Relaxed structures from a DFT study of these cases:
- HfCl4 adsorbed on a full inhibitor layer of butyltrihydroxysilane (bound by Si(nBu)(OH)3 → SiC4H11O3* + ½ H2; 5.1 per nm²) on bare Ru(0001)
- the reaction HfCl4 → HfCl3* + Cl* at a full inhibitor layer of butyltrihydroxysilane (bound by Si(nBu)(OH)3 → SiC4H11O3* + ½ H2; 5.1 per nm²) on bare Ru(0001)
- the reaction [C4H11O3Si]H* + HfCl4 → [C4H11O3Si]HfCl3* + HCl at a full inhibitor layer of butyltrihydroxysilane (bound by Si(nBu)(OH)3 → SiC4H11O3* + ½ H2; 5.1 per nm²) on bare Ru(0001)
- HfCl4 adsorbed on a full inhibitor layer of butyltrihydroxysilane (bound by Si(nBu)(OH)3 → SiC4H11O3* + ½ H2; 5.1 per nm²), less one molecule per cell, on bare Ru(0001)
- the reaction HfCl4 → HfCl3* + Cl* at a full inhibitor layer of butyltrihydroxysilane (bound by Si(nBu)(OH)3 → SiC4H11O3* + ½ H2; 5.1 per nm²), less one molecule per cell, on bare Ru(0001)
- the reaction HfCl4 → HfCl4* (between the inhibitors) at a full inhibitor layer of butyltrihydroxysilane (bound by Si(nBu)(OH)3 → SiC4H11O3* + ½ H2; 5.1 per nm²), less one molecule per cell, on bare Ru(0001)
- the reaction [C4H11O3Si]* + HfCl4 → Cl* + [C4H11O3Si]HfCl3* at a full inhibitor layer of butyltrihydroxysilane (bound by Si(nBu)(OH)3 → SiC4H11O3* + ½ H2; 5.1 per nm²), less one molecule per cell, on bare Ru(0001)

They can include metastable forms and reference structures, such as a clean host or a free molecule. Learned potentials proposed many of the starting structures, and made any amorphous part.

A slab (C32Cl4H88HfO24Ru100Si8), relaxed in r2SCAN+rVV10 with the first 50 atoms held:
257
Lattice="13.485 0 0 -6.7425 11.6784 0 0 0 32.5" pbc="T T F"
Ru 0 1.557 6
Ru 2.697 1.557 6
Ru 5.394 1.557 6
Ru 8.091 1.557 6
Ru 10.788 1.557 6
Ru -1.349 3.893 6
Ru 1.348 3.893 6
Ru 4.045 3.893 6
Ru 6.742 3.893 6
Ru 9.439 3.893 6
Ru -2.697 6.229 6
Ru 0 6.229 6
Ru 2.697 6.229 6
Ru 5.394 6.229 6
Ru 8.091 6.229 6
Ru -4.046 8.564 6
Ru -1.349 8.564 6
Ru 1.348 8.564 6
Ru 4.045 8.564 6
Ru 6.742 8.564 6
Ru -5.394 10.9 6
Ru -2.697 10.9 6
Ru 0 10.9 6
Ru 2.697 10.9 6
Ru 5.394 10.9 6
Ru 1.348 0.779 8.126
Ru 4.045 0.779 8.126
Ru 6.742 0.779 8.126
Ru 9.439 0.779 8.126
Ru 12.136 0.779 8.126
Ru 0 3.114 8.126
Ru 2.697 3.114 8.126
Ru 5.394 3.114 8.126
Ru 8.091 3.114 8.126
Ru 10.788 3.114 8.126
Ru -1.349 5.45 8.126
Ru 1.348 5.45 8.126
Ru 4.045 5.45 8.126
Ru 6.742 5.45 8.126
Ru 9.439 5.45 8.126
Ru -2.697 7.786 8.126
Ru 0 7.786 8.126
Ru 2.697 7.786 8.126
Ru 5.394 7.786 8.126
Ru 8.091 7.786 8.126
Ru -4.046 10.121 8.126
Ru -1.349 10.121 8.126
Ru 1.348 10.121 8.126
Ru 4.045 10.121 8.126
Ru 6.742 10.121 8.126
Ru 2.695 1.545 10.248
Ru 10.79 1.558 10.243
Ru 4.036 3.895 10.237
Ru 2.695 6.234 10.249
Ru 5.398 6.228 10.229
Ru 5.398 10.902 10.249
Ru 5.39 1.549 10.255
Ru 0 1.557 10.263
Ru 8.087 1.56 10.26
Ru -1.343 3.896 10.265
Ru 1.344 3.88 10.257
Ru 6.744 3.893 10.254
Ru 9.441 3.896 10.262
Ru -2.695 6.222 10.259
Ru 0 6.224 10.265
Ru 8.087 6.231 10.259
Ru -4.045 8.568 10.263
Ru -1.335 8.566 10.267
Ru 1.352 8.56 10.264
Ru 4.049 8.569 10.254
Ru 6.748 8.571 10.256
Ru -5.388 10.91 10.282
Ru -2.691 10.896 10.269
Ru 0.002 10.902 10.261
Ru 2.702 10.898 10.254
Ru 4.028 5.433 12.237
Ru 1.328 0.808 12.343
Ru 4.049 0.778 12.306
Ru 6.735 0.79 12.299
Ru 9.446 0.785 12.285
Ru 12.143 0.778 12.252
Ru -0.011 3.104 12.328
Ru 2.705 3.128 12.253
Ru 5.348 3.126 12.262
Ru 8.098 3.122 12.292
Ru 10.796 3.094 12.289
Ru 1.39 5.413 12.292
Ru 6.703 5.429 12.293
Ru -1.358 5.453 12.306
Ru 9.422 5.466 12.302
Ru -2.681 7.778 12.274
Ru 0.032 7.761 12.314
Ru 2.724 7.773 12.293
Ru 5.395 7.759 12.278
Ru 8.077 7.794 12.291
Ru -4.026 10.12 12.314
Ru -1.315 10.118 12.314
Ru 1.362 10.117 12.284
Ru 4.054 10.141 12.296
Ru 6.738 10.147 12.31
O 4.035 0.84 14.425
O 10.761 3.039 14.413
O 5.137 3.212 14.422
O 6.532 5.216 14.393
O -2.606 7.725 14.419
O 2.909 7.688 14.387
O 8.038 7.902 14.421
O -1.167 10.049 14.407
O 1.39 10.169 14.447
O 4.069 10.261 14.394
O 9.399 0.788 14.518
O 6.664 1.003 14.536
O 1.609 1.153 14.519
O -1.452 5.515 14.458
O 5.369 7.686 14.462
O -3.868 9.88 14.546
O 6.551 10.039 14.5
H 2.643 1.019 14.57
H 9.317 3.141 14.586
O 8.285 3.236 14.557
O -0.136 3.301 14.599
H 5.7 4.09 14.56
H 2.576 4.895 14.579
O 9.197 5.636 14.569
H 8.951 6.609 14.628
O 0.237 7.417 14.621
H 4.366 7.802 14.639
H -4.518 9.089 14.551
H 5.571 10.306 14.596
H 10.113 1.432 14.734
H 7.46 1.546 14.712
H 0.602 3.932 14.735
O 1.698 5.301 14.701
H -0.401 6.632 14.66
H -2.213 6.822 14.652
H 0.406 10.23 14.677
H 12.476 0.837 14.888
Si 5.23 1.688 15.061
Si -1.595 4.007 15.059
Si 7.894 4.761 15.097
Si 1.731 6.946 15.148
Si 6.671 8.476 15.068
Si -2.383 9.245 15.05
Si 2.752 10.88 15.057
O 12.753 0.795 15.817
H -4.722 10.753 15.9
Si 0.895 0.933 15.994
O -5.133 11.274 16.616
H 5.533 4.453 16.798
C 5.202 1.897 16.908
H 9.836 2.786 16.926
C -1.916 4.09 16.894
C 7.665 4.796 16.948
C 6.902 8.508 16.904
C -2.384 9.17 16.902
C 2.781 10.792 16.902
H 0.839 3.193 17.038
C 1.945 7.019 16.987
H -3.901 7.61 17.011
H 7.801 9.124 17.024
H 4.56 2.773 17.07
H -2.464 5.028 17.052
H 5.933 6.102 17.091
H 3.329 9.872 17.129
H 0.742 10.092 17.138
H 6.203 2.219 17.229
H 2.686 6.246 17.23
H -2.934 10.058 17.23
C 1.233 2.209 17.305
H 7.181 7.515 17.265
H 2.417 7.969 17.256
H -1.364 9.312 17.272
H 3.419 11.598 17.284
H 11.322 2.001 17.39
H 2.318 2.324 17.416
H 7.974 3.829 17.363
C 6.216 5.085 17.369
H 8.347 5.528 17.397
H 0.085 5.984 17.401
H 5.534 10.096 17.39
H 3.719 0.439 17.464
C 10.762 2.935 17.495
H -0.983 4.201 17.458
H -2.313 7.104 17.546
H 7.72 0.077 17.631
C -3.017 7.943 17.568
C 1.446 10.764 17.648
C 4.696 0.782 17.818
C 0.682 6.803 17.822
H 0.046 7.692 17.751
H 4.912 8.489 17.761
C 5.817 9.114 17.786
H -1.379 11.596 17.771
H -0.444 1.586 18.532
C 0.636 1.74 18.643
H 3.823 4.635 18.576
H 1.05 0.758 18.895
C 5.961 4.864 18.853
H 8.735 1.806 19.04
C 10.413 3.181 18.958
H 9.82 4.1 19.034
C -3.416 8.25 19.009
H -4.129 9.082 18.998
H 6.195 3.824 19.108
H 4.302 6.244 19.134
H 2.085 9.295 19.059
C 1.629 10.29 19.087
C 4.521 5.176 19.223
C 6.283 9.276 19.228
H 7.169 9.922 19.229
C 4.56 1.247 19.265
H 4.008 2.195 19.279
H 1.569 5.579 19.344
C 0.964 6.49 19.287
H 8.568 6.71 19.263
H 6.644 5.484 19.445
H -0.415 9.637 19.396
H 11.337 3.369 19.518
H -2.537 8.623 19.545
H 10.267 1.117 19.578
C 9.657 2.024 19.59
H 0.416 3.665 19.565
H 6.611 8.302 19.611
H 2.358 10.934 19.586
H 5.554 1.482 19.668
H -0.958 5.559 19.655
H 1.581 7.286 19.721
H 2.857 0.014 19.769
C 0.873 2.698 19.803
H -3.307 6.235 19.805
C -4.011 7.069 19.757
H 4.887 10.837 19.772
H 1.948 2.887 19.908
C 0.344 10.248 19.893
H -0.07 11.25 20.017
C -0.311 6.322 20.099
H -0.88 7.253 20.131
C 5.218 9.862 20.142
C 3.853 0.238 20.158
H 4.278 4.871 20.245
H 4.339 9.212 20.191
H -2.342 10.973 20.206
H 9.385 2.229 20.627
H 9.203 7.338 20.78
H 0.506 9.829 20.889
H -0.764 1.984 21.033
C 0.31 2.171 21.115
H -0.103 6.022 21.128
H 3.741 0.614 21.178
H 5.588 9.999 21.159
H 0.787 1.227 21.391
H 0.465 2.878 21.934
Cl 6.04 6.847 22.154
Cl 5.445 3.1 22.319
Cl 2.513 5.51 22.547
Hf 4.737 5.169 23.046
Cl 4.97 5.226 25.332

A slab (C32Cl4H88HfO24Ru100Si8), relaxed in r2SCAN+rVV10 with the first 50 atoms held:
257
Lattice="13.485 0 0 -6.7425 11.6784 0 0 0 32.5" pbc="T T F"
Ru 0 1.557 6
Ru 2.697 1.557 6
Ru 5.394 1.557 6
Ru 8.091 1.557 6
Ru 10.788 1.557 6
Ru -1.349 3.893 6
Ru 1.348 3.893 6
Ru 4.045 3.893 6
Ru 6.742 3.893 6
Ru 9.439 3.893 6
Ru -2.697 6.229 6
Ru 0 6.229 6
Ru 2.697 6.229 6
Ru 5.394 6.229 6
Ru 8.091 6.229 6
Ru -4.046 8.564 6
Ru -1.349 8.564 6
Ru 1.348 8.564 6
Ru 4.045 8.564 6
Ru 6.742 8.564 6
Ru -5.394 10.9 6
Ru -2.697 10.9 6
Ru 0 10.9 6
Ru 2.697 10.9 6
Ru 5.394 10.9 6
Ru 1.348 0.779 8.126
Ru 4.045 0.779 8.126
Ru 6.742 0.779 8.126
Ru 9.439 0.779 8.126
Ru 12.136 0.779 8.126
Ru 0 3.114 8.126
Ru 2.697 3.114 8.126
Ru 5.394 3.114 8.126
Ru 8.091 3.114 8.126
Ru 10.788 3.114 8.126
Ru -1.349 5.45 8.126
Ru 1.348 5.45 8.126
Ru 4.045 5.45 8.126
Ru 6.742 5.45 8.126
Ru 9.439 5.45 8.126
Ru -2.697 7.786 8.126
Ru 0 7.786 8.126
Ru 2.697 7.786 8.126
Ru 5.394 7.786 8.126
Ru 8.091 7.786 8.126
Ru -4.046 10.121 8.126
Ru -1.349 10.121 8.126
Ru 1.348 10.121 8.126
Ru 4.045 10.121 8.126
Ru 6.742 10.121 8.126
Ru 2.692 1.544 10.248
Ru 10.792 1.557 10.25
Ru 4.036 3.893 10.242
Ru -0.004 6.229 10.241
Ru 2.696 6.234 10.248
Ru 5.398 6.229 10.228
Ru 5.39 1.549 10.256
Ru 0.003 1.557 10.272
Ru 8.087 1.56 10.26
Ru -1.342 3.891 10.261
Ru 1.348 3.879 10.255
Ru 6.744 3.892 10.254
Ru 9.442 3.896 10.263
Ru -2.699 6.223 10.251
Ru 8.085 6.234 10.26
Ru -4.049 8.571 10.266
Ru -1.336 8.568 10.262
Ru 1.354 8.562 10.264
Ru 4.046 8.566 10.256
Ru 6.747 8.572 10.26
Ru -5.388 10.906 10.291
Ru -2.694 10.894 10.272
Ru 0.002 10.902 10.263
Ru 2.699 10.899 10.253
Ru 5.4 10.903 10.259
Ru 4.008 5.429 12.248
Ru 1.333 0.805 12.347
Ru 4.046 0.779 12.305
Ru 6.735 0.791 12.303
Ru 9.442 0.787 12.281
Ru 12.146 0.782 12.27
Ru 0.006 3.121 12.334
Ru 2.695 3.143 12.261
Ru 5.349 3.125 12.262
Ru 8.099 3.122 12.293
Ru 10.797 3.099 12.291
Ru 1.382 5.412 12.254
Ru 6.705 5.428 12.29
Ru -1.351 5.451 12.283
Ru 9.421 5.466 12.301
Ru -2.682 7.778 12.265
Ru 0.039 7.751 12.305
Ru 2.718 7.761 12.304
Ru 5.391 7.753 12.279
Ru 8.076 7.797 12.3
Ru -4.023 10.119 12.332
Ru -1.313 10.117 12.313
Ru 1.362 10.117 12.288
Ru 4.045 10.135 12.288
Ru 6.736 10.139 12.317
O 4.03 0.842 14.407
O 10.774 3.051 14.419
O 5.145 3.208 14.415
O 6.547 5.21 14.375
O -1.448 5.515 14.398
O 2.906 7.642 14.404
O -2.594 7.705 14.383
O 5.349 7.655 14.445
O 8.034 7.901 14.432
O -1.136 10.04 14.4
O 4.05 10.248 14.399
O 9.432 0.802 14.489
O 6.666 1.011 14.545
O 1.581 1.085 14.521
H 2.461 4.954 14.535
O 0.276 7.345 14.539
O 6.474 10.005 14.514
O 1.392 10.18 14.465
H 5.437 10.152 14.513
H 2.611 0.983 14.575
H 9.327 3.137 14.598
O 8.295 3.23 14.564
O -0.111 3.319 14.609
H 5.702 4.086 14.556
O 9.201 5.635 14.579
H -0.361 6.56 14.588
H 8.948 6.607 14.634
H -2.188 6.797 14.597
H 4.325 7.724 14.625
H -4.469 9.083 14.644
H 10.16 1.433 14.711
H 7.446 1.58 14.713
O -3.808 9.856 14.679
H 0.396 10.228 14.675
H 0.635 3.916 14.83
Si -1.576 4.024 15.044
Si 5.219 1.686 15.059
Si 7.899 4.755 15.101
Si 6.648 8.437 15.071
Si -2.308 9.191 15.071
Si 2.745 10.907 15.059
O 1.83 5.284 15.215
Si 1.734 6.955 15.248
H 5.709 11.63 15.442
O 12.708 0.786 15.847
Si 0.854 0.908 15.999
H -4.697 10.747 15.965
O -5.195 11.245 16.641
H 5.508 4.334 16.7
H 5.818 6.019 16.833
H -1.22 8.023 16.798
C 5.118 1.837 16.908
C -1.873 4.274 16.862
C 7.607 4.799 16.945
H -2.488 5.185 16.908
C 6.844 8.461 16.909
C -1.979 8.817 16.86
C 2.838 10.92 16.9
H 0.668 3.17 16.986
C 1.734 7.502 17.021
H 1.276 8.499 17.041
H 7.769 9.031 17.03
H 4.406 2.656 17.076
H 9.974 2.885 17.129
H -3.757 7.607 17.147
H 3.807 0.139 17.205
C 1.174 2.24 17.247
C 6.122 5.053 17.243
H 3.205 9.932 17.192
H 3.64 11.618 17.178
H 6.073 2.206 17.305
H 2.245 2.474 17.252
H 7.069 7.461 17.288
H 2.784 7.657 17.303
H 0.723 10.66 17.313
H 7.925 3.852 17.399
H -0.935 4.538 17.364
H 8.232 5.569 17.415
H -1.481 9.654 17.353
H 5.559 10.128 17.371
H 8.044 0.61 17.597
H 11.524 2.251 17.613
C 10.912 3.157 17.633
C 4.65 0.622 17.708
C -3.153 8.332 17.709
C 1.576 11.23 17.705
H 0.021 6.417 17.791
H 4.852 8.566 17.766
C 5.79 9.137 17.777
H -1.286 11.565 17.751
H -3.816 9.177 17.924
H 1.555 5.632 18.093
C 1.064 6.61 18.068
H 3.653 4.616 18.236
H -0.307 1.453 18.624
C 0.738 1.788 18.648
H 4.026 6.307 18.566
C 5.731 4.988 18.712
H -2.141 6.783 18.798
C 4.246 5.281 18.871
H 1.319 0.914 18.954
C -2.712 7.692 19.021
C 4.222 0.987 19.126
H 3.484 1.794 19.072
C 10.612 3.553 19.075
H 5.971 3.993 19.11
H 9.969 4.442 19.081
C 6.27 9.303 19.216
H 2.062 9.826 19.233
H 7.224 9.842 19.195
C 1.785 10.883 19.175
H 6.33 5.707 19.287
H 8.994 2.155 19.431
H 0.294 3.757 19.361
H 8.879 6.717 19.444
H 0.504 8.172 19.421
H -3.968 11.075 19.351
C 1.093 7.248 19.454
H -2.015 8.367 19.533
H 2.649 11.436 19.549
H -1.938 3.853 19.563
H 6.483 8.315 19.641
H 5.075 1.404 19.673
C 0.871 2.888 19.692
H 1.915 3.224 19.736
H 2.123 7.552 19.68
H -0.29 10.583 19.709
H 5.08 11.045 19.69
H 10.593 1.541 19.859
C 9.959 2.432 19.866
H 3.888 5.159 19.895
C -3.877 7.363 19.943
C -3.112 11.489 19.89
H -2.385 10.684 20.013
H 7.051 0.526 20.052
H 4.322 9.519 20.148
C 5.277 10.047 20.094
C 0.58 11.146 20.057
H -4.402 8.272 20.247
H -0.428 5.983 20.355
C 0.58 6.349 20.569
H 1.227 5.479 20.698
H -3.544 6.847 20.846
H 3.294 0.106 20.887
H 9.789 2.708 20.908
H -0.64 2.137 21.051
C 0.407 2.451 21.074
H 5.65 10.167 21.114
H 0.769 10.856 21.093
H 0.996 1.602 21.432
H 0.544 6.883 21.522
H 0.5 3.255 21.807
Cl 7.735 4.617 21.876
Cl 4.216 3.245 22.082
Cl 4.813 6.985 22.098
Hf 5.632 4.935 22.756
Cl 5.773 4.903 25.05

A slab (C32H88O24Ru100Si8), relaxed in r2SCAN+rVV10 with the first 50 atoms held:
252
Lattice="13.485 0 0 -6.7425 11.6784 0 0 0 30" pbc="T T F"
Ru 0 1.557 6
Ru 2.697 1.557 6
Ru 5.394 1.557 6
Ru 8.091 1.557 6
Ru 10.788 1.557 6
Ru -1.349 3.893 6
Ru 1.348 3.893 6
Ru 4.045 3.893 6
Ru 6.742 3.893 6
Ru 9.439 3.893 6
Ru -2.697 6.229 6
Ru 0 6.229 6
Ru 2.697 6.229 6
Ru 5.394 6.229 6
Ru 8.091 6.229 6
Ru -4.046 8.564 6
Ru -1.349 8.564 6
Ru 1.348 8.564 6
Ru 4.045 8.564 6
Ru 6.742 8.564 6
Ru -5.394 10.9 6
Ru -2.697 10.9 6
Ru 0 10.9 6
Ru 2.697 10.9 6
Ru 5.394 10.9 6
Ru 1.348 0.779 8.126
Ru 4.045 0.779 8.126
Ru 6.742 0.779 8.126
Ru 9.439 0.779 8.126
Ru 12.136 0.779 8.126
Ru 0 3.114 8.126
Ru 2.697 3.114 8.126
Ru 5.394 3.114 8.126
Ru 8.091 3.114 8.126
Ru 10.788 3.114 8.126
Ru -1.349 5.45 8.126
Ru 1.348 5.45 8.126
Ru 4.045 5.45 8.126
Ru 6.742 5.45 8.126
Ru 9.439 5.45 8.126
Ru -2.697 7.786 8.126
Ru 0 7.786 8.126
Ru 2.697 7.786 8.126
Ru 5.394 7.786 8.126
Ru 8.091 7.786 8.126
Ru -4.046 10.121 8.126
Ru -1.349 10.121 8.126
Ru 1.348 10.121 8.126
Ru 4.045 10.121 8.126
Ru 6.742 10.121 8.126
Ru 2.692 1.544 10.248
Ru 10.792 1.557 10.25
Ru 4.037 3.893 10.243
Ru -0.004 6.229 10.241
Ru 2.696 6.234 10.248
Ru 5.398 6.229 10.228
Ru 5.39 1.55 10.257
Ru 0.003 1.557 10.272
Ru 8.087 1.56 10.261
Ru -1.342 3.892 10.261
Ru 1.347 3.879 10.255
Ru 6.743 3.892 10.255
Ru 9.442 3.895 10.263
Ru -2.698 6.223 10.251
Ru 8.085 6.234 10.26
Ru -4.049 8.571 10.266
Ru -1.336 8.568 10.263
Ru 1.354 8.562 10.264
Ru 4.046 8.566 10.256
Ru 6.748 8.572 10.259
Ru -5.387 10.906 10.29
Ru -2.693 10.894 10.272
Ru 0.002 10.902 10.263
Ru 2.7 10.899 10.253
Ru 5.401 10.902 10.259
Ru 4.008 5.429 12.248
Ru 1.334 0.805 12.346
Ru 4.046 0.779 12.305
Ru 6.735 0.791 12.303
Ru 9.442 0.787 12.281
Ru 12.146 0.782 12.269
Ru 0.005 3.12 12.334
Ru 2.695 3.143 12.261
Ru 5.349 3.125 12.264
Ru 8.098 3.123 12.293
Ru 10.796 3.1 12.29
Ru 1.382 5.413 12.255
Ru 6.703 5.428 12.293
Ru -1.351 5.45 12.284
Ru 9.421 5.465 12.3
Ru -2.681 7.778 12.265
Ru 0.04 7.751 12.307
Ru 2.719 7.762 12.304
Ru 5.391 7.754 12.278
Ru 8.077 7.797 12.299
Ru -4.022 10.119 12.332
Ru -1.312 10.117 12.312
Ru 1.363 10.117 12.288
Ru 4.046 10.135 12.287
Ru 6.737 10.139 12.316
O 4.029 0.841 14.408
O 10.771 3.05 14.417
O 5.14 3.209 14.421
O 6.538 5.214 14.385
O -1.447 5.513 14.4
O 2.912 7.639 14.404
O -2.591 7.702 14.382
O 5.352 7.659 14.444
O 8.037 7.901 14.43
O -1.132 10.039 14.399
O 4.052 10.249 14.397
O 9.432 0.802 14.489
O 6.664 1.013 14.548
O 1.58 1.088 14.519
H 2.467 4.942 14.522
O 6.477 10.006 14.511
O 1.394 10.179 14.464
H 5.44 10.151 14.51
H 2.611 0.984 14.575
H 9.322 3.139 14.596
O 8.29 3.233 14.563
O -0.113 3.315 14.608
H 5.693 4.088 14.567
O 9.197 5.635 14.573
H -0.353 6.557 14.596
H 8.947 6.607 14.631
H -2.185 6.794 14.596
O 0.285 7.34 14.55
H 4.326 7.724 14.624
H -4.464 9.082 14.646
H 10.159 1.435 14.709
H 7.443 1.584 14.714
O -3.803 9.854 14.682
H 0.398 10.226 14.673
H 0.635 3.911 14.829
Si -1.578 4.02 15.043
Si 5.216 1.686 15.062
Si 7.894 4.758 15.1
Si 6.651 8.438 15.069
Si -2.302 9.188 15.069
Si 2.747 10.907 15.056
O 1.837 5.273 15.204
Si 1.747 6.943 15.25
H 5.703 11.633 15.425
O 12.704 0.784 15.84
Si 0.849 0.907 15.994
H -4.696 10.748 15.96
O -5.196 11.246 16.636
H 5.528 4.329 16.82
H -1.205 8.02 16.792
C 5.11 1.833 16.912
C -1.883 4.266 16.861
C 7.639 4.803 16.949
H -2.492 5.182 16.901
C 6.852 8.467 16.906
C -1.967 8.811 16.856
C 2.838 10.915 16.897
H 0.65 3.163 16.99
H 5.839 6.017 16.956
C 1.764 7.472 17.028
H 7.776 9.038 17.023
H 4.397 2.651 17.079
H 9.958 2.88 17.109
H -3.74 7.593 17.138
H 1.321 8.475 17.062
H 3.808 0.125 17.191
H 3.206 9.926 17.187
H 3.637 11.613 17.182
C 1.156 2.233 17.25
H 6.064 2.2 17.314
H 2.226 2.471 17.271
C 6.171 5.047 17.332
H 7.08 7.469 17.287
H 2.817 7.604 17.313
H 0.724 10.64 17.305
H 7.98 3.857 17.389
H -0.949 4.523 17.373
H 8.28 5.574 17.396
H -1.473 9.649 17.353
H 5.561 10.13 17.363
H 8.032 0.595 17.585
H 11.494 2.252 17.641
C 10.883 3.159 17.631
C 4.641 0.614 17.705
C -3.14 8.32 17.703
C 1.572 11.218 17.698
H 0.045 6.371 17.762
H 4.864 8.568 17.773
C 5.799 9.144 17.776
H -1.29 11.563 17.758
H -3.807 9.161 17.917
H 1.583 5.605 18.104
C 1.079 6.577 18.063
H -0.341 1.426 18.596
C 0.7 1.768 18.641
H 3.792 4.541 18.635
C 5.91 4.958 18.829
H -2.128 6.771 18.789
H 1.281 0.894 18.95
H 4.168 6.247 18.873
H 9.921 4.485 19.021
C -2.698 7.68 19.014
C 4.189 0.97 19.118
H 3.438 1.764 19.054
C 10.548 3.586 19.056
H 6.197 3.961 19.186
C 4.451 5.232 19.169
C 6.286 9.324 19.21
H 2.067 9.824 19.232
H 7.236 9.871 19.178
C 1.778 10.877 19.169
H -3.981 11.038 19.314
H 8.913 2.198 19.378
H 0.235 3.729 19.36
H 6.559 5.669 19.356
H 8.892 6.709 19.431
C 1.065 7.221 19.446
H 0.479 8.146 19.39
H -2.001 8.354 19.526
H 2.634 11.442 19.544
H -2.013 3.884 19.564
H 6.51 8.34 19.639
H 5.028 1.399 19.679
C 0.808 2.859 19.696
H 2.087 7.525 19.703
H -0.293 10.551 19.693
H 5.083 11.058 19.682
H 1.849 3.198 19.762
H 10.481 1.611 19.933
C 9.85 2.501 19.857
C -3.864 7.351 19.934
C -3.139 11.46 19.868
H 7.022 0.505 20.03
H -2.402 10.664 19.995
C 0.565 11.129 20.044
C 5.294 10.066 20.091
H 4.251 5.128 20.238
H -4.388 8.261 20.236
H 4.344 9.53 20.156
H -0.49 5.971 20.306
C 0.514 6.328 20.548
H 1.15 5.453 20.694
H -3.534 6.834 20.837
H 3.249 0.064 20.862
H 9.615 2.829 20.872
H -0.729 2.097 21.019
C 0.317 2.411 21.064
H 5.675 10.199 21.106
H 0.753 10.847 21.082
H 0.898 1.56 21.428
H 0.456 6.862 21.499
H 0.393 3.21 21.804
